First-principles data

DD-r²SCAN gives an Au(Si)-In(Si) pair in Si (spin state with total moment 2 μB for defect charge 0 and 1 μB for defect charge -1) (remark: the spin is unsure; such values missed their lab check) an emission FWHM at 0 K for electron capture in charge state 0 of 0.10 eV and a FWHM at 0 K of the luminescence from hole capture by a centre of charge -1 of 0.10 eV.

HSE predicts that O at an interstitial site in amorphous In-Ga-Zn oxide (In:Ga:Zn = 1:1:4 at. ratio) (at a site where it rests at charge 0 as a peroxide ion, with O bonded to Zn at 2.03 Å, Zn at 2.10 Å, Zn at 2.11 Å, and O bonded to Zn at 1.96 Å, In at 2.26 Å) (remark: a learned potential made the glass; not checked against measurements, and a related check on crystals missed; a single hole may be bound too weakly; one site in one model) has an effective U of the defect of -0.82 eV.

scalar-relativistic Hartree-Fock predicts that a free pair of neutral silicon and calcium atoms (lowest potential curve found, separated-atom asymptote set to zero) (remark: not checked against measurements) has a two-body interaction energy at 1.6 Å separation of 10.04 eV, a two-body interaction energy at 1.8 Å separation of 5.878 eV, a two-body interaction energy at 2 Å separation of 2.953 eV, a two-body interaction energy at 2.2 Å separation of 0.728 eV and a two-body interaction energy at 2.4 Å separation of -0.496 eV.

r²SCAN + a Boltzmann size-effect model gives Mg [I4/mmm] (single-crystalline, (101) top surface, I ∥ [11-1], specularity parameter p = 0 at all surfaces) (remark: not checked against measurements; in this method it relaxed into a higher symmetry; the lattice has imaginary phonons at 295 K in one or more functionals) a square-wire resistivity at 295 K and 5 nm linewidth of 19.1 micro-ohm cm, a square-wire resistivity at 295 K and 10 nm linewidth of 11.3 micro-ohm cm and a square-wire resistivity at 295 K and 20 nm linewidth of 7.22 micro-ohm cm.

rev-vdW-DF2 predicts that an adlayer of NH2 on Ru/Si-terminated CsCl-type RuSi(110) (0.97 nm² cell) (remark: at best metastable in rev-vdW-DF2; lies above a mixture of thinner and denser layers in rev-vdW-DF2) has a work function Φ at 13.4 nm⁻² of 3.23 eV and a mean Bader charge per adsorbate at 13.4 per nm² of -0.61 e.

one-shot HSE06 on r²SCAN+rVV10 orbitals and geometries gives a free-standing (110) slab of tetragonal (P42/nmc) HfO2 with 6 cation layers (planes indexed using lattice constants 3.6, 3.6, 5.2 Å, after adsorption of 4 H2O on each face of the 26 Å² cell) (remark: not checked against measurements) an E_rel w.r.t. monoclinic P21/c bulk and H2O(g) at 0 K of -59.2 meV per cation and an energy of the parent bulk crystal relative to the bulk monoclinic (P21/c) phase of 155.5 meV per cation.

DFT-LDA gives tetragonal (P42/nmc) ZrO2:Al,F with Al at a cation-site fraction of 3.12% and F at an anion-site fraction of 1.56% (fully relaxed, single Zr31AlO63F SQS) (remark: not checked against measurements) a calculated VBM–CBM gap (counting any defect levels) of 4.00 eV.

r²SCAN-D4//ωB97X-D3(BJ) gives the separation of gas-phase Cd(OH) into neutral Cd and OH fragments (remark: not checked against measurements) a bond strength (BDE, 0 K) of 1.50 eV.

transition-state theory with Eckart tunneling on r²SCAN-D4//ωB97X-D3(BJ) predicts that the oxidative addition Rh(acac)(g) + H2(g) → RhH2(acac)(g) (acac: acetylacetonate) (remark: the same calculation in ωB97M-V missed its lab check on rates; in ωB97M-V at 300 °C it's limited by collisions, so only an upper bound; a ground state's spin is unsure; a lower saddle may exist; needs a change of spin, so may be far slower; overstated, as the saddle lies below the reactants; may be far slower at low pressure) has a log10(k∞/cm³ molecule⁻¹ s⁻¹) at 100 °C on the singlet surface of -8.8, a log10(k∞/cm³ molecule⁻¹ s⁻¹) at 200 °C on the singlet surface of -8.8, a log10(k∞/cm³ molecule⁻¹ s⁻¹) at 300 °C on the singlet surface of -8.7 and a log10(k∞/cm³ molecule⁻¹ s⁻¹) at 400 °C on the singlet surface of -8.7.

ωB97M(2)//PBE0-D3(BJ) gives the gas-phase reaction SiMe3(NEt2) → SiMe3(NHEt) + C2H4 (remark: not checked against measurements) a one-step enthalpic barrier at 298 K of 278.6 kJ/mol.

RPBE + Boltzmann transport with electron-phonon scattering predicts that Cs [Fm-3m] (remark: the same calculation in r2SCAN missed its lab check on Hall coefficients for a constant mean free path) has an ordinary Hall effect (OHE) coefficient at 295 K (weak field, negative for electrons) of -7.64 ×10⁻¹⁰ m³/C and a lattice-scattering-limited Hall mobility at 295 K of 32 cm²/(V s).

r²SCAN predicts that an In atom (bonded to 6 O; to 5 O without the defect; 2.62 Å from the defect) at interstitial H (charge -1; as a hydroxyl; nearest metals In at 2.6 Å, In at 2.6 Å, In at 2.8 Å, Zn at 3.1 Å and In at 3.2 Å) in amorphous In-Ga-Zn oxide (In:Ga:Zn = 2:2:1) (remark: not checked against measurements; a learned potential made the glass; metals trap two of the electrons, and in HSE06 such forms are almost never as stable as charge +1; includes a lasting rearrangement of the glass; without the cell's charged background, about 0.2 eV higher per unit of positive charge; with the core hole its sign may differ) has an initial-state indium 1s core-electron binding energy minus its mean value in the film without defects of 0.00 eV and a change in the atom's initial-state In 1s binding energy on introducing the defect of -0.38 eV.

ωB97M-V//r²SCAN+rVV10 gives the reaction O-SiHCl2* + H2O → O-SiHCl(OH)* + HCl (co-reactant's ligand exchange; following O-H* + SiHCl3 → O-SiHCl2* + HCl; the grafted Si is bonded to one O of the surface) on hydroxylated α-cristobalite SiO2(101) with 4.9 single silanols per nm² (A = 1.63 nm² per surface cell) (remark: not checked against measurements) an E_ads of the unreacted molecule (negative = bound) of -0.59 eV, an E(separated products) − E(separated reactants) of -0.39 eV, a reaction energy from separated reactants to adsorbed products, before desorption of -0.65 eV and a desorption energy E_des (gaseous product) of 0.27 eV.

LAK on r²SCAN geometries gives an In atom (bonded to 5 O; 3.61 Å from the defect) at interstitial H (charge -1; as H on metal; nearest metals Zn at 1.7 Å, In at 1.9 Å, In at 2.9 Å, Zn at 3.1 Å and In at 3.5 Å) in a-In–Ga–Zn–O with cation ratio In:Ga:Zn = 5:1:3 (remark: such values missed their lab check, which had only other elements; a learned potential made the glass; usually not the lowest form at this charge; includes a lasting rearrangement of the glass; the sign means little, as η is near 1) a C_Q(¹¹⁵In) of 69 MHz.

transition-state theory on HSE06-D3(BJ)//r²SCAN+rVV10 with a ωB97M-V cluster correction gives the etch step (*Ge)2(*GeCl)SiCl + HCl(g) → (*Ge)2SiCl2 + *GeHCl (HCl breaking the Si-Ge dimer bond) on (2×1)-reconstructed Si0.5Ge0.5(100) surface with each dimer atom terminated by one chlorine atom (reacting Si: initial d(Si-Cl) = 2.04 Å, d(Si-Ge) = 2.38, 2.39, 2.46 Å, 2.46 Å bond broken, 1.22 nm² supercell) (remark: r2SCAN+rVV10 missed its lab check on barriers; one random arrangement of the alloy) a decadic logarithm of the barrier-crossing frequency per vacant site in s⁻¹ from the gas at 1 Torr and 25 °C of -26.2, a decadic logarithm of the barrier-crossing frequency per vacant site in s⁻¹ from the gas at 1 Torr and 250 °C of -13.7, a decadic logarithm of the barrier-crossing frequency per vacant site in s⁻¹ from the gas at 1 Torr and 600 °C of -6.9 and a log10 of the elementary-step rate constant in s⁻¹ from the adsorbed state at T = 25 °C of -19.4.

r²SCAN+rVV10 gives an O vacancy near the interface of amorphous HfO2 on monolayer WS2 (5.2 Å from interface 1 on the amorphous HfO2 side, site bound to 4 Hf, Fermi energy at the valence band edge of the WS2 monolayer, chemical potential from molecular O2) (remark: one site in one model; includes a wider rearrangement of the stack; not converged with the cell's size; a lower structure may be missing; not checked against measurements) a formation energy, charge state +2 of 1.08 eV.

r²SCAN-D4//ωB97X-D3(BJ) gives bond scission in a free W(CO)(PH3) molecule to form W(PH3) and CO (remark: not checked against measurements; a ground state's spin is unsure) a bond strength (BDE, 0 K) of 2.39 eV.

r²SCAN gives P(i) in ordered In0.125Al0.875N [Cm] (ordered alloy) (remark: the guest may have taken a host atom's site) a closest phosphorus–nitrogen distance, charge state +5 of 1.66 angstrom.

r²SCAN gives InGaZnO4 (space group R3m) doped with 3.1×10²¹ cm⁻³ Sb on 25% of the In sites (crystal with separate Ga and Zn layers, neutral dopants in a periodic supercell, undoped r2SCAN lattice parameters, without SOC) (remark: not checked against measurements) a CB velocity ratio (doped/undoped, corrected for zone folding, at the EF expected for 1 e⁻ per dopant) of 0.93, a spectral weight of the unfolded conduction band at the level corresponding to one electron per dopant of 71 %, an antimony admixture in the conduction band at the level reached if each dopant gave one electron of 7.7 % and a host CB weight on the substitution site before doping (at EF for one electron per dopant) of 6.0 %.

r²SCAN on HSE06 geometries predicts that N(O) in β-Ga2O3 [C2/m] (charge +2, spin 1/2, on the O site with 3 Ga at a mean 1.91 Å, about C1 symmetry, nucleus: Ga with 5 O at 1.92 to 2.09 Å and 1 N at 2.10 Å, 2.1 Å from the atom with the most spin) has a CQ(⁶⁹Ga) of -6.79 MHz and a spin density integrated over the atom's Voronoi cell of -0.002 electrons.

r²SCAN on HSE06 geometries gives an O(N)-F(i) pair in GaN (charge +1, spin 1/2, about C1 symmetry, nucleus: N with 4 Ga at 1.93 to 1.96 Å, 2.77 Å from the atom with the most spin) (remark: this charge is never the stable one; in a test radical the isotropic part was over 25% off the all-electron value) a ¹⁴N isotropic hyperfine coupling constant of 14.1 MHz and a dipolar hyperfine coupling T of ¹⁴N (A∥ = A_iso + 2T) of 4.35 MHz.

r²SCAN predicts that interstitial O in amorphous In-Ga-Zn oxide (In:Ga:Zn = 3:2:1) (at a site where it rests at charge 0 as a peroxide ion, with O bonded to In at 2.35 Å, In at 2.38 Å, In at 2.44 Å, and O bonded to In at 2.13 Å, In at 2.17 Å, In at 2.43 Å, Fermi level at the conduction band minimum, against ½O2) (remark: a learned potential made the glass; not checked against measurements, and a related check on crystals missed; one site in one model) has a formation energy of the defect in the 0 charge state of 0.94 eV and a formation energy of the defect in the -2 charge state of -0.69 eV.

HSE predicts that nitrogen on oxygen's site in a stack of monoclinic HfO2(001) sandwiched between TaC(001) electrodes (2.1 Å from the terminating plane of the electrode at interface 1, local bonding 2 Hf + 1 Ta, density per area 7.5×10¹³ cm⁻²) (remark: one site in one model) has a number of electrons the electrode gains from the defect, from Bader analysis of -0.27 and a charge state of the N atom by Bader charge partitioning of -1.64 e.

r²SCAN+rVV10//rev-vdW-DF2 predicts that the step in which adsorbed CHCHCHCHC and adsorbed O react to give adsorbed CCHCHCHC and adsorbed OH on Ir(111) (remark: the same calculation in rev-vdW-DF2 missed its lab check; a much lower path may exist) has an activation barrier from reactants adsorbed at infinite separation of 1.63 eV.

transition-state theory with Eckart tunneling on PW6B95-D3(BJ)//ωB97X-D3(BJ) predicts that the gas-phase oxidative addition Mo(CO)5 + HI → MoHI(CO)5 (remark: the same calculation in ωB97M-V missed its lab check on rates; in ωB97M-V at 300 °C it's limited by collisions, so only an upper bound; part of the path wasn't followed, so the barrier may be higher; one step's saddle wasn't found in DFT; overstated, as the saddle lies below the reactants; may be far slower at low pressure) has a base-10 logarithm of the limiting high-pressure rate constant k∞ in cm³ molecule⁻¹ s⁻¹ at 100 °C of -9.6, a base-10 logarithm of the limiting high-pressure rate constant k∞ in cm³ molecule⁻¹ s⁻¹ at 200 °C of -9.6, a base-10 logarithm of the limiting high-pressure rate constant k∞ in cm³ molecule⁻¹ s⁻¹ at 300 °C of -9.5 and a base-10 logarithm of the limiting high-pressure rate constant k∞ in cm³ molecule⁻¹ s⁻¹ at 400 °C of -9.5.

DFT-LDA gives wurtzite-structure GaN with 41.7% of its cation sites occupied by La (zero stress, single Ga28La20N48 SQS, monodomain state) (remark: not checked against measurements) an e33 piezoelectric coefficient of 1.34 C/m², an e31 piezoelectric coefficient of -0.92 C/m², an e15 piezoelectric coefficient of -0.76 C/m² and an e31,f piezoelectric coefficient of a substrate-clamped film of -1.64 C/m².

PBE0-D3(BJ) gives gaseous RhCp(CO)2 a minimum Rh–C distance between the central atom and the ligands of 1.845 angstrom, a r_max(Rh–C) between the central atom and its ligands of 2.29 angstrom, an IAO atomic charge at the Rh centre of 0.55 e and a Bader partial charge on the central rhodium atom of 0.47 e.

LAK on r²SCAN geometries gives a Ga atom (bonded to 4 O; 3.43 Å from the defect) at an O vacancy holding two H (charge 0; as two H on metals; the missing O was bonded to 1 In and 2 Ga; nearest metals Ga at 1.9 Å, Ga at 2.0 Å, In at 2.2 Å, In at 3.5 Å and Ga at 3.7 Å) in amorphous indium gallium oxide with an atomic In:Ga ratio of 1:1 (remark: such values missed their lab check; a learned potential made the glass) a nuclear quadrupole coupling constant C_Q of ⁷¹Ga of -14.5 MHz.

r²SCAN with HSE06 band edges predicts that In on Al's site in zinc-blende AlP [F-43m] (in the growth that favours it most, with chemical potentials relative to the elements of -0.76 eV for In and -1.49 eV for Al) (remark: not checked against measurements) has a formation energy in the 0 charge state with the Fermi level at the valence band maximum of 0.12 eV and a ΔHf (EF = E_VBM + Eg/2) of 0.12 eV.

harmonic transition-state theory on rev-vdW-DF2 gives the reaction Al(CH3CH(CH2)CH3)2I* → Al(CH3CH(CH2)CH3)2* + I* on Al-terminated Al3Ti(110) (remark: this method missed its lab check on barriers; no saddle, as the path falls straight to the products; further bonds break past the saddle) a log10 of the forward rate constant in s⁻¹ at 200 °C of 13.0, a log10 of the forward rate constant in s⁻¹ at 300 °C of 13.1, a log10 of the forward rate constant in s⁻¹ at 400 °C of 13.1, a common logarithm of the rate constant of the back reaction in s⁻¹ per site, at 300 °C and unit coverages of 10.9 and a log10 of the reaction probability per gas-surface collision at 300 °C of 0.0.

GGA-PBEsol gives an ordered alloy with Ga substituting for 1 of 8 Al atoms in AlN [P63mc] (B4 parent lattice, cell formula Al7GaN8, cell symmetry P3m1, total charge 0, tensile axis [0001], uniaxial stress conditions) (remark: not checked against measurements; earlier instabilities weren't tested) an ideal tensile strength (first maximum of the true stress) of 39.8 GPa, a critical engineering strain εc at peak tensile stress of 15 % and an ideal tensile strength change (σ_alloy − σ_host)/σ_host of -3.1 %.

ωB97M-V//PBE0-D3(BJ) predicts that the gas-phase reaction Mo(N(CH3)2)4 → MoH(N(CH3)2)3 + CH3NCH2 (remark: this method missed its lab check on main-group barriers; the saddle lies below the separated products; unsure, as CCSD(T) disagrees; the products need a change of spin) has an enthalpy barrier at 298 K for one step of 133.2 kJ/mol.